Calculated properties

1. Cu-Zn compound Cu6Zn5 (space group Immm, orthorhombic): DFT-r2SCAN width of the hyperbolic region 0.00 eV, average interband ε₂ between 800 and 2500 nm 36
2. Sc2Rh2Ga3Al (space group Cm): DFT-r2SCAN width of the hyperbolic region 0.00 eV, average interband ε₂ between 800 and 2500 nm 31
3. alpha-ThSi2: DFT-r2SCAN width of the hyperbolic region 0.00 eV, average interband ε₂ between 800 and 2500 nm 49
4. La-Au-Zn-Sn compound La2Au4Zn3Sn (space group P-4m2, tetragonal): DFT-r2SCAN width of the hyperbolic region 0.00 eV, average interband ε₂ between 800 and 2500 nm 45
5. ZrNb5 (space group Cmmm): DFT-r2SCAN width of the hyperbolic region 0.00 eV, average interband ε₂ between 800 and 2500 nm 38
6. Mg3NiGa3 (space group C2/m): DFT-r2SCAN width of the hyperbolic region 0.00 eV, average interband ε₂ between 800 and 2500 nm 33
7. thorium magnesium silicide ThMgSi2 (space group I4_1/amd, tetragonal): DFT-r2SCAN width of the hyperbolic region 0.00 eV, average interband ε₂ between 800 and 2500 nm 47
8. InBi4 (space group C2/m): r2SCAN+rVV10 width of the hyperbolic region 0.00 eV, average interband ε₂ between 800 and 2500 nm 71
9. SrNiCuGe (space group R3m): DFT-r2SCAN width of the hyperbolic region 0.67 eV, average interband ε₂ between 800 and 2500 nm 16
10. Zr-Nb-W compound ZrNbW14 (space group Cmmm, orthorhombic): DFT-r2SCAN width of the hyperbolic region 0.00 eV, average interband ε₂ between 800 and 2500 nm 34
11. Y-Mg-Au compound YMg2Au3 (space group P-3m1, trigonal): DFT-r2SCAN width of the hyperbolic region 0.00 eV, average interband ε₂ between 800 and 2500 nm 47
12. Mg7Sn (space group I4/mmm): DFT-r2SCAN width of the hyperbolic region 0.00 eV, average interband ε₂ between 800 and 2500 nm 58
13. Ca3Cu9Ga2 (space group Immm): DFT-r2SCAN width of the hyperbolic region 0.00 eV, average interband ε₂ between 800 and 2500 nm 34
14. Y-Pt-Al compound Y3Pt4Al7 (space group C2/m, monoclinic): DFT-r2SCAN width of the hyperbolic region 0.00 eV, average interband ε₂ between 800 and 2500 nm 45
15. MgHf4Te8 (space group R-3m): r2SCAN+rVV10 width of the hyperbolic region 0.17 eV, average interband ε₂ between 800 and 2500 nm 6.1
16. silver palladium telluride AgPdTe2 (space group Pmma, orthorhombic): DFT-r2SCAN width of the hyperbolic region 0.00 eV, average interband ε₂ between 800 and 2500 nm 43
17. Ca-Pd-Pt compound Ca3PdPt2 (space group Cmmm, orthorhombic): DFT-r2SCAN width of the hyperbolic region 0.00 eV, average interband ε₂ between 800 and 2500 nm 45
18. Ca-Au-In compound Ca3Au2In9 (space group Immm, orthorhombic): DFT-r2SCAN width of the hyperbolic region 0.00 eV, average interband ε₂ between 800 and 2500 nm 50
19. BaNiPtGe2 (space group I-4m2): DFT-r2SCAN width of the hyperbolic region 0.00 eV, average interband ε₂ between 800 and 2500 nm 19
20. Y-Pd-Al compound YPdAl3 (space group P2_1/m, monoclinic): DFT-r2SCAN width of the hyperbolic region 0.00 eV, average interband ε₂ between 800 and 2500 nm 32
21. Ca-Ni-Zn compound CaNiZn (space group C2/m, monoclinic): DFT-r2SCAN width of the hyperbolic region 0.00 eV, average interband ε₂ between 800 and 2500 nm 32
22. Ca-Pt-Ga compound Ca8Pt2Ga (space group C2/m, monoclinic): DFT-r2SCAN width of the hyperbolic region 0.00 eV, average interband ε₂ between 800 and 2500 nm 32
23. Fe-Co compound Fe5Co2 (space group I4/mmm, tetragonal): DFT-r2SCAN width of the hyperbolic region 0.00 eV, average interband ε₂ between 800 and 2500 nm 24
24. Pd3InSn2 (space group P21/m): DFT-r2SCAN width of the hyperbolic region 0.00 eV, average interband ε₂ between 800 and 2500 nm 32
25. CaPdZn3 (space group Cmcm): DFT-r2SCAN width of the hyperbolic region 0.00 eV, average interband ε₂ between 800 and 2500 nm 58
26. Sr-Pd-Ga compound SrPd2Ga5 (space group Immm, orthorhombic): DFT-r2SCAN width of the hyperbolic region 0.00 eV, average interband ε₂ between 800 and 2500 nm 43
27. Ba-Cu-Al compound Ba4Cu3Al (space group Pmm2, orthorhombic): DFT-r2SCAN width of the hyperbolic region 0.00 eV, average interband ε₂ between 800 and 2500 nm 23
28. CaZn6Si2 (space group P4/mmm): DFT-r2SCAN width of the hyperbolic region 0.00 eV, average interband ε₂ between 800 and 2500 nm 39
29. Ca-Ir-Zn compound Ca2IrZn3 (space group R-3m, rhombohedral): DFT-r2SCAN width of the hyperbolic region 0.00 eV, average interband ε₂ between 800 and 2500 nm 32
30. ytterbium mercury fluoride YbHgF4 (space group P4/mmm, tetragonal): DFT-r2SCAN width of the hyperbolic region 0.60 eV, average interband ε₂ between 800 and 2500 nm 0.25
31. Ta-Mo compound Ta2Mo (space group P4/mmm, tetragonal): DFT-r2SCAN width of the hyperbolic region 0.00 eV, average interband ε₂ between 800 and 2500 nm 38
32. V5WMo2 (space group Pbam): DFT-r2SCAN width of the hyperbolic region 0.00 eV, average interband ε₂ between 800 and 2500 nm 68